{"formula": "Li2Th(CN2)3", "sg": "#167", "xc": "hybrid DFT (HSE06)", "calculated least direct gap [eV]": 5.04}
{"formula": "RbB3O5", "sg": "#76", "xc": "DD-r²SCANH with spin-orbit coupling", "excess of the least direct gap over the band gap by DD-r2SCANH [eV]": 0.00}
{"formula": "copper scandium chloride CuScCl4", "sg": "#7", "xc": "r²SCAN+D4", "calculated band gap [eV]": 2.1}
{"formula": "potassium magnesium phosphide KMgP", "sg": "#129", "xc": "r²SCAN+rVV10", "density [g/cm³]": 2.13, "energy above competing phases [meV/atom]": -173, "cohesive energy [eV/atom]": 2.92}
{"formula": "Ti3O4F2", "sg": "#123", "case": "wavelength: 633, thickness: 10", "xc": "DFT-PBEsol", "least plasma energy over polarisations [eV]": 2.42, "width of the clear window above the lowest plasmon [eV]": 0.41, "reflectance at 633 nm [%]": 54, "plasmonic quality −ε1/ε2 at 633 nm": 0.31, "lightness L*": 55, "redness a*": 34}
{"formula": "BiSBr", "sg": "Pnma", "xc": "DFT (r2SCAN)", "hole mass in the heaviest direction [mₑ]": 1.97, "holes' distance to the next band at their edge [eV]": 0.00, "electrons' least distance to the next band, among the states near their edge [eV]": 0.00, "holes' least distance to the next band, among the states near their edge [eV]": 0.00, "limited density-of-states mass of the electrons in r2SCAN [mₑ]": 1.73}
{"formula": "Tl2SiF6", "sg": "Fm-3m", "xc": "DFT (r2SCAN)", "formation energy [eV per atom]": -2.9}
{"formula": "thallium copper sulfide TlCu2S2", "sg": "#139", "xc": "r²SCAN+rVV10", "ratio of the second-greatest to the greatest of the three principal plasma energies": 1}
{"formula": "Li2PoO3", "sg": "#12", "xc": "DFT (r2SCAN)", "remark": "without LO-TO splitting", "highest zone-center phonon [cm⁻¹]": 517}
{"formula": "double perovskite Sr2AlTaO6", "sg": "Fm-3m", "xc": "DD-r²SCANH with spin-orbit coupling", "excess of the least direct gap over the band gap by DD-r2SCANH [eV]": 0.00}
{"formula": "Sn5O2(PO4)2", "sg": "#5", "xc": "DFT (r2SCAN)", "formation energy [eV per atom]": -1.8}
{"formula": "Ba2CeTiO6", "sg": "C2/m", "xc": "DFT (r2SCAN)", "volume [Å³ per atom]": 15}